First-principles data

TlZr$_{2}$BBr$_{2}$ (space group P$\bar{3}$m1, no. 164), (0001) facet; DFT-r2SCAN; specific surface energy 0.1 J/m^2
fluorite-type lead dioxide; r2SCAN+rVV10; net magnetization 0.0 Bohr magnetons per atom